Computed values

HISS predicts that the (110) face of orthorhombic Ga2InAs3 (space group C2221, #20) (film thickness 16.5 Å) has a calculated smallest direct gap of 1.743 eV.